First-principles data

We ran HSE06 on the (100) surface of Nb6PtGa (space group I4/mmm) (9.5 Å film) and found that its calculated bandgap is 0.00 eV. We ran HSE12s on a (10-11)-oriented rhombohedral LaY4Al2 surface (space group R-3m) (13.5 Å thick layer) and found that its calculated bandgap is 0.00 eV. When cubic YFeF6 (space group Fm-3m) is calculated with HISS, the calculated bandgap is 6.57 eV. We ran PBEsol on orthorhombic Co3IrGa4 (space group Pmmm) and found that its calculated bandgap is 0.00 eV. When monoclinic KCl2 (space group C2/m) is calculated with HSE06, the calculated bandgap is 4.37 eV. When a (100)-oriented tetragonal Cd5S4Se surface (space group I-4) (4.6 Å thick layer) is calculated with HSE06, the calculated bandgap is 2.48 eV. When a (100)-oriented tetragonal Sc2Ti2Ge2N surface (space group I4/mmm) (6.0 Å thick layer) is calculated with r²SCAN, the calculated bandgap is 0.00 eV. When a (010)-oriented film of MgOsO4 (film thickness ca. 13 Å, Miller indices {110} in the underlying tetragonal lattice, Se substitution at the outermost O positions) is calculated with HSE06, the calculated bandgap is 0.00 eV. We ran HSE06+D3(BJ) on a nanosheet of tetragonal Ti3Te2 (space group I4/mmm) (3-layer stack) and found that its calculated bandgap is 0.00 eV. We ran HSE06 on Ru2Pd2SbAs (space group P-4m2) and found that its calculated bandgap is 0.00 eV. We ran PBEsol on a (110)-oriented film of LaY4Au5 (thickness of about 10 Å, with substitution of the outermost Au by Cu) and found that its calculated bandgap is 0.00 eV. We ran HSE06 on a (100)-oriented tetragonal SrNi2Ga2 surface (space group I4/mmm) (12.4 Å thick layer) and found that its calculated bandgap is 0.00 eV. When WPd3 (space group I4/mmm) is calculated with TM, the calculated bandgap is 0.00 eV. When K2MoCl4Br2 (space group C2/m) is calculated with PBEsol+DMFT, the calculated bandgap is 0.00 eV. We ran r²SCAN on Pd2Au2Bi (space group P4/mbm) and found that its calculated bandgap is 0.00 eV. When a (100)-oriented orthorhombic Ca3Ga2Ge2 surface (space group Immm) (10.1 Å thick layer) is calculated with HSE06, the calculated bandgap is 0.00 eV. We ran SCAN+rVV10 on HfTa2SiGe (space group Pmc21) and found that its calculated bandgap is 0.00 eV. When the (010) surface of RbO2F2 (space group C2/m) (8.8 Å film) is calculated with r²SCAN, the calculated bandgap is 0.97 eV. When tetragonal ScHfCu (space group I4mm) is calculated with HSE06, the calculated bandgap is 0.00 eV. When the (100) surface of SrMg2PtSi (space group I4mm) (8.8 Å film) is calculated with r2SCAN+D3(BJ), the calculated bandgap is 0.00 eV. We ran HSE03 on tetragonal MgBeSi2P4 (space group I-4) and found that its calculated bandgap is 1.79 eV. We ran PBEsol on a (010)-oriented orthorhombic VW2Si6 surface (space group Immm) (15.6 Å thick layer) and found that its calculated bandgap is 0.00 eV. When a (110)-oriented tetragonal CaLa2Zn surface (space group P4mm) (12.9 Å thick layer) is calculated with rev-vdW-DF2, the calculated bandgap is 0.00 eV. We ran HISS on a (001) film of YPt4Ge (about 14 Å thick (on the ordered crystal's own axes)) and found that its calculated bandgap is 0.00 eV. When Ti2Co (space group I4/mmm) is calculated with r²SCAN, the calculated bandgap is 0.00 eV. Experiment gives Ti2Co (Fd-3m) a band gap of 0 eV (a metal, no gap). We ran HSE06 on a (010)-oriented orthorhombic CoCuInBi surface (space group Pmc2_1) (16.4 Å thick layer) and found that its calculated bandgap is 0.00 eV. We ran RS-DDH on trigonal SrIn2Ge2O8 (space group P-3) and found that its calculated bandgap is 5.23 eV. We ran HSE06 on Cs2UO4 (space group I4/mmm) and found that its calculated bandgap is 3.75 eV. When monoclinic FrAgF5 (space group C2/m) is calculated with HISS, the calculated bandgap is 0.00 eV. We ran HSE12s+SOC on a (010)-oriented orthorhombic NbWMo4 surface (space group Cmm2) (4.5 Å thick layer) and found that its calculated bandgap is 0.00 eV. When a (10-10)-oriented hexagonal FeGa2Al6 surface (space group P-62m) (6.1 Å thick layer) is calculated with PBEsol+DMFT, the calculated bandgap is 0.00 eV. We ran WC on a (100)-oriented tetragonal SrRhSn surface (space group P4/nmm) (9.0 Å thick layer) and found that its calculated bandgap is 0.00 eV.